PET-OMAD-S (machine-learned potential) gives YSc5WO12 in P1, No. 1 (ε_biax = -1% in the (001) plane) an energy difference ΔE with respect to the unstrained lattice of 2.070 meV per atom and a half-trace of the in-plane stress tensor (compression negative) of -2.912 GPa.
DFT-HSE06 gives CdB2ZrS3O3 in P1, No. 1 a computed band-gap energy of 3.34 eV.